* ordered ZnS0.875Se0.125 (P3m1): DFT-PBEsol hole effective mass mh* harmonically averaged over directions 0.422 m₀
* h-BN (P63/mmc), -1% uniaxial strain along [11-20]: DFT-r2SCAN (remark: doubtful) hole effective mass mh* harmonically averaged over directions 0.980 m₀
* Ba2SiGeF12 (C2/m): BLYP hole effective mass mh* harmonically averaged over directions 3.810 m₀
* La4N3F3 (P2/m), -4.5% biaxial strain parallel to (001): DFT-r2SCAN hole effective mass mh* harmonically averaged over directions 1.112 m₀, strain-induced change in total energy 27.07 meV atom⁻¹, mean in-plane stress (negative in compression) -5.558 GPa
* ordered Cd0.8Hg0.2Te (Cm): DFT-PBEsol hole effective mass mh* harmonically averaged over directions 0.081 m₀
* cubic potassium tantalate, ε_[111] = -3%, uniaxial: rVV10 (remark: doubtful) hole effective mass mh* harmonically averaged over directions 1.518 m₀
* MoSSe (P-6m2), +2.4% biaxial strain in the (0001) plane: GFN1-xTB (tight binding) (remark: doubtful: it relaxed to a cell whose proportions differ from the given one's by over 8%) hole effective mass mh* harmonically averaged over directions 1.410 m₀, strain-induced change in total energy 11.16 meV atom⁻¹, mean in-plane stress (negative in compression) 3.773 GPa
* Zr3SiO8 (Immm): SCAN hole effective mass mh* harmonically averaged over directions 1.735 m₀
* BiNbLi2O6 (R3): DFT-PBE hole effective mass mh* harmonically averaged over directions 2.126 m₀
* AlGaZnO4 (R3m), +1.5% uniaxial strain along [11-20]: DFT-PBE (remark: doubtful) hole effective mass mh* harmonically averaged over directions 1.217 m₀
* yttrium tantalate (P-4m2): DFT-PBE hole effective mass mh* harmonically averaged over directions 1.333 m₀
* LaGe2TaO8 (I-4m2): rSCAN (remark: doubtful) hole effective mass mh* harmonically averaged over directions 0.874 m₀
* Hf2SrBaO6 (P4/mmm), ε_[010] = -2%, uniaxial: PBE+D3(BJ)-ATM hole effective mass mh* harmonically averaged over directions 1.306 m₀, strain-induced change in total energy 4.341 meV atom⁻¹, uniaxial stress σ (positive in tension) -4.838 GPa
* ordered Sn0.75Si0.25C (P-43m), +1.6% biaxial strain parallel to (001): LAK hole effective mass mh* harmonically averaged over directions 0.475 m₀, strain-induced change in total energy 6.231 meV atom⁻¹, mean in-plane stress (negative in compression) 4.157 GPa
* Ga3PAs2 (P3m1): GLLB-SC hole effective mass mh* harmonically averaged over directions 0.154 m₀
* SnGe2SiO8 (C2/m): DFT (LDA) hole effective mass mh* harmonically averaged over directions 1.361 m₀, Voigt–Reuss–Hill shear modulus 140.3 GPa, aggregate Young's modulus Y (VRH) 354.3 GPa
* AgHgAsS3 (Cc), -1% biaxial strain in the (001) plane: DFT-PBE hole effective mass mh* harmonically averaged over directions 1.098 m₀, strain-induced change in total energy 1.212 meV atom⁻¹, mean in-plane stress (negative in compression) -0.707 GPa
* ZnK6Se4 (P63mc), +0.75% biaxial strain parallel to (0001): DFT-r2SCAN hole effective mass mh* harmonically averaged over directions 1.118 m₀, strain-induced change in total energy 0.404 meV atom⁻¹, mean in-plane stress (negative in compression) 0.300 GPa
* CdAg2SiSe4 (Aem2): DFT-PBE (remark: doubtful) hole effective mass mh* harmonically averaged over directions 0.270 m₀
* ZrZnI6 (R3), sheared by +4.5% between the [11-20] and [1-100] axes: GLLB-SC hole effective mass mh* harmonically averaged over directions 0.737 m₀
* YGaP2 (P3m1): DFT-PBE hole effective mass mh* harmonically averaged over directions 1.685 m₀
* GeSc4Te7 (P-3m1): DFT (LDA) hole effective mass mh* harmonically averaged over directions 0.392 m₀
* ordered Sn0.2Si0.8C (R3m): DFT (LDA) hole effective mass mh* harmonically averaged over directions 0.616 m₀
* baddeleyite-type NbNO (P21/c), +1.5% biaxial strain in the (001) plane: DFT-PBEsol (remark: doubtful) hole effective mass mh* harmonically averaged over directions 1.155 m₀
* AlB7N8 (P-6m2), P = 3 GPa: PBE+D3(BJ) hole effective mass mh* harmonically averaged over directions 1.348 m₀
* SnZrBa2O6 (Fm-3m), ε_[111] = -1.5%, uniaxial: RPBE hole effective mass mh* harmonically averaged over directions 1.216 m₀
* ordered Ge1.5Si1.5N4 (C2), +1.5% biaxial strain parallel to (001): DFT-PBEsol (remark: doubtful) hole effective mass mh* harmonically averaged over directions 1.422 m₀
* Al4GaP3As2 (Imm2), +1% biaxial strain parallel to (001): DFT-PBE hole effective mass mh* harmonically averaged over directions 0.421 m₀, strain-induced change in total energy 1.574 meV atom⁻¹, mean in-plane stress (negative in compression) 1.157 GPa
* tantalum pentoxide (Pmmn), -1.5% biaxial strain parallel to (100): rev-vdW-DF2 hole effective mass mh* harmonically averaged over directions 2.058 m₀
* Al2GaInO6 (R3), P = 2.5 GPa: WC hole effective mass mh* harmonically averaged over directions 1.740 m₀
* In3AlAs4 (Pm): DFT-r2SCAN hole effective mass mh* harmonically averaged over directions 0.119 m₀
* Sn3As4 (P-43m): DFT (LDA) hole effective mass mh* harmonically averaged over directions 0.372 m₀, Voigt–Reuss–Hill shear modulus 24.54 GPa, aggregate Young's modulus Y (VRH) 62.56 GPa, stiffness matrix element C11 68.36 GPa, stiffness matrix element C12 35.27 GPa